First-principles data

amorphous Al2O3 with 7.2 OH per 100 Å² of surface, reaction [C5H9O2]* + Mo(CO)6 → [C5H9O2]Mo(CO)5* + CO at a full inhibitor layer of pivalic acid (bound by tBuCOOH + OH* → C5H9O2* + H2O; 3.6 per nm²), 1.11 nm² supercell, gas pressure 10 Pa
functional: transition-state theory on HSE06-D3(BJ)//r2SCAN+rVV10
remark: not checked against measurements; one patch of a glass that a learned potential made; the slab has a lower form; with estimated vibrations
log10 of the net rate per site in s⁻¹, ignoring competing reactions (150 °C): -18.6
log10 of the net rate per site in s⁻¹, ignoring competing reactions (250 °C): -15.1
log10 of the net rate per site in s⁻¹, ignoring competing reactions (350 °C): -12.7

m-hafnium dioxide, H-N pair (H(i)–N(i)), charge -1, spin 1/2, about C1 symmetry, nucleus: O with 4 Hf at 2.10 to 2.28 Å and 1 H at 2.20 Å, 2.58 Å from the atom with the most spin
functional: hybrid DFT (HSE06)
remark: this charge is never the stable one
principal ¹⁷O hyperfine value (smallest in size): -6.98 MHz
principal ¹⁷O hyperfine value (middle in size): -7.06 MHz
principal ¹⁷O hyperfine value (largest in size): -15.5 MHz
core-polarization part of the isotropic ¹⁷O hyperfine coupling: 1.95 MHz